When the reaction N-H* + ZrCp(NMe2)3 → N-Zr(C5H5)(NMe2)2* + HNMe2 (ZrCp(NMe2)3 = (cyclopentadienyl)tris(dimethylamido)zirconium) on amorphous Si3N4 with surface densities of 4.3 NH2 and 4.3 NH per nm² (1.16 nm² surface unit cell) is calculated with r2SCAN+rVV10 (remark: one patch of a glass that a learned potential made; the slab has a lower form), the dTS(H–N) of the bond formed in the reaction is 1.35 Å, the dTS(Zr–N) of the bond formed in the reaction is 2.59 Å, the N–H separation at the saddle point for the bond that breaks is 1.25 Å, the Zr–N separation at the saddle point for the bond that breaks is 2.29 Å, the lower limit of the transition-state imaginary frequency is 968 cm⁻¹ and the zero-point correction to the activation energy measured from the separated reactants is -0.02 eV.